First-principles data

| Crystal | System | Theory | Remark | pre-reaction adsorption energy, negative for a bound state [eV] | Energy change from the separated reactants to the product [eV] | E_rxn at the lowest-energy site found, separated reactants → product [eV] |
|---|---|---|---|---|---|---|
| Ge(100)(2×1)-I, one I atop each dimer atom | etch step (*Ge)2(*GeI)GeI + Cl2(g) → (*Ge)2GeICl + *GeICl (Cl2 breaking the Ge-Ge dimer bond), surface unit cell of 1.28 nm² | r²SCAN+rVV10 | not checked against measurements | -0.27 | -0.41 | -0.77 |